[DFT (PBEsol)] HfGe2 (C2/c, no. 15), Sb substitutional on Ge (8-fold site), on 1 of 20 sublattice sites: substitutional energy = 0.7 eV
[HSE06 hybrid DFT] (1 1 0)-oriented Cd2OS surface (I-42d, no. 122), thickness t = 3.9 Å: calculated Eg (direct) = 2.939 eV